Calculated properties

Task: estimate the DD-PBE0 on HSE06 geometries result for Ga on Zr's site next to N on O's site in monoclinic ZrO2 (P21/c) (charge +1, spin 1/2, on the O site with 3 Zr at a mean 2.09 Å, about C1 symmetry, nucleus: Zr with 7 O at 2.02 to 2.37 Å, 3.29 Å from the atom with the most spin) (remark: this charge is never the stable one; the isotropic part is numerically unsure by about 3 MHz; the isotropic part lacks core polarization).
Answer: ⁹¹Zr Fermi contact term A_iso -8.74 MHz

Q: What does r2SCAN on HSE06 geometries give for Al on Zr's site next to W on Hf's site in HfZrO4 (Pc) (polar orthorhombic phase, Hf and Zr in alternate (001) planes, charge -3, spin 1, about C1 symmetry, nucleus: Zr with 7 O at 2.04 to 2.29 Å, 3.44 Å from the atom with the most spin) (remark: hardly checked against measurements for such a metal; the isotropic part is numerically unsure by about 3 MHz; the isotropic part lacks core polarization; in a test radical the isotropic part was over 25% off the all-electron value)?
A: The ⁹¹Zr Fermi contact term A_iso is -6.07 MHz.